Q: What does vdW-DF-cx give for orthorhombic MgZn2O3 (Imm2, No. 44) (at 15 GPa)?
A: The directional harmonic mean hole mass ⟨1/mh*⟩⁻¹ is 0.740 m₀.

Task: estimate the PBE result for monoclinic ordered Hf0.5Zr0.5Se2 (P2_1/m, No. 11) (remark: doubtful).
Answer: directional harmonic mean hole mass ⟨1/mh*⟩⁻¹ 0.300 m₀

Q: What does PBEsol give for cubic Li3CaGaTe4 (P-43m, No. 215) (remark: doubtful)?
A: The directional harmonic mean hole mass ⟨1/mh*⟩⁻¹ is 0.787 m₀.

Task: estimate the vdW-DF-cx result for rhombohedral Li2ZrWO6 (R3, No. 146) (-0.5% (0001) biaxial strain).
Answer: directional harmonic mean hole mass ⟨1/mh*⟩⁻¹ 2.148 m₀

Task: estimate the MS2 result for CsO3Cl (Pmn21) (remark: doubtful).
Answer: directional harmonic mean hole mass ⟨1/mh*⟩⁻¹ 7.180 m₀

Task: estimate the r2SCAN result for tetragonal Y2ScAlO6 (I4/m, No. 87) (at 4 GPa) (remark: doubtful).
Answer: directional harmonic mean hole mass ⟨1/mh*⟩⁻¹ 1.087 m₀

Task: estimate the PBE result for cubic boron phosphide.
Answer: directional harmonic mean hole mass ⟨1/mh*⟩⁻¹ 0.281 m₀

Task: estimate the WC result for trigonal AuCuI2 (P3m1, No. 156).
Answer: directional harmonic mean hole mass ⟨1/mh*⟩⁻¹ 0.283 m₀, isotropic shear modulus μ (Hill approximation) 8.61 GPa, Young's modulus (Voigt–Reuss–Hill average) 24.12 GPa, C11 48.61 GPa and C12 32.62 GPa

Task: estimate the PBEsol result for ZnTiO3 (R-3) (on the lattice of CdTiO3) (remark: doubtful).
Answer: directional harmonic mean hole mass ⟨1/mh*⟩⁻¹ 1.948 m₀

Q: What does PBEsol give for orthorhombic Mg7PbSe6Te2 (Amm2, No. 38) (+2.4% strain applied along the [001] axis)?
A: The directional harmonic mean hole mass ⟨1/mh*⟩⁻¹ is 2.072 m₀, the energy relative to the unstrained structure is 1.034 meV/atom and the uniaxial stress (tension positive) is 0.497 GPa.

Q: What does r2SCAN give for GeSi3O8 (Cmmm)?
A: The directional harmonic mean hole mass ⟨1/mh*⟩⁻¹ is 1.317 m₀.

Q: What does GLLB-SC give for TeI2 (P42/mnm)?
A: The directional harmonic mean hole mass ⟨1/mh*⟩⁻¹ is 0.914 m₀.

Task: estimate the PBE+D3(BJ) result for orthorhombic Ga2AlB3P6 (Amm2, No. 38) (remark: doubtful).
Answer: directional harmonic mean hole mass ⟨1/mh*⟩⁻¹ 0.792 m₀

Q: What does PBEsol give for rhombohedral Y2TeO6 (R-3, No. 148) (remark: doubtful)?
A: The directional harmonic mean hole mass ⟨1/mh*⟩⁻¹ is 5.284 m₀.

In experiments on unstrained Cu2O (Pn-3m), the hole mass is 0.58 m_e (cyclotron resonance).
Task: estimate the PBEsol result for Cu2O (Pn-3m) (-1.2% biaxial strain in the (001) plane).
Answer: directional harmonic mean hole mass ⟨1/mh*⟩⁻¹ 0.365 m₀, energy relative to the unstrained structure 0.616 meV/atom and ⟨σ∥⟩ (tension positive) -0.485 GPa

Task: estimate the PBE+D3 result for monoclinic ordered Mg0.5Zn0.5Se0.25Te0.75 (Pm, No. 6) (+2% (001) biaxial strain).
Answer: directional harmonic mean hole mass ⟨1/mh*⟩⁻¹ 0.337 m₀